Computed values

TaPtSi (F-43m) / PBEsol / volume per atom 18 Å³/atom
cubic Mn₃Ge (Pm3̄m, no. 221), +3% shear strain between [001] and [110] / mBEEF / electronic density of states near the Fermi level (within about 0.2 eV) 0.839 states/eV per atom / avg. Fermi velocity vF 1.580 10⁵ m/s / electron spin polarization in an energy window around EF -76.97 % / largest local magnetic moment (spin contribution) 2.403 Bohr magnetons [expt.: unstrained Mn3Ge (hexagonal, P63/mmc): ordered moment 2 μB (for Mn, neutron diffraction)]
Ti₂AlC MAX phase (P6₃/mmc, no. 194), +3% biaxial strain in the (10-10) plane / r2SCAN / volume per atom 15 Å³/atom
D03 Fe₃Ge, +1% biaxial strain in the (110) plane / MACE-MPA-0 (machine-learned potential) / E(ε) − E(0) 2.454 meV/atom / direction-averaged in-plane stress σip (positive for tension) 3.206 GPa
rhombohedral Mg₂Pb₃SSe₄ (R3m, no. 160) / PBEsol / theoretical electronic band gap 0.7 eV
Ba2TaTiO6 (P4/mmm) / HSE06 / electronic density of states near the Fermi level (within about 0.2 eV) 0.194 states/eV per atom / GH 111.6 GPa / Young's modulus E in the Hill approximation 278.5 GPa / elastic constant C11 355.3 GPa / elastic constant C12 109.6 GPa / elastic constant C13 103.9 GPa
cubic UFe₄Al (F4̄3m, no. 216) / PBEsol (remark: doubtful) / theoretical electronic band gap 0.0 eV
monoclinic Mg₂CdZnTe₄ (Cm, no. 8), -1.5% uniaxial strain along [001], other dimensions held / HSE06 / theoretical min. direct gap 2.332 eV / mh* (harmonic average over directions) 0.388 m_0
cubic NaAu₃HfTe₄ (P4̄3m, no. 215), +2.4% biaxial strain in the (001) plane / TPSS / average electron effective mass 0.13 m_0
triclinic V₂MoSe₆ (P1̄, no. 2) / HISS / theoretical electronic band gap 0.0 eV
trigonal W₂ZrS₂Se₄ (P3m1, no. 156) / r2SCAN+D3(BJ) / ρ 7.185 g/cm³ / nearest-neighbor distance averaged over all atoms 2.543 Å / unit cell dimension a 3.371 Å / lattice constant c 19.71 Å / mean bond length between the Zr site and its 6 nearest neighbours 2.630 Å
monoclinic Cd₄ZnSTeSe₃ (C2, no. 5) / M11 / theoretical min. direct gap 6.474 eV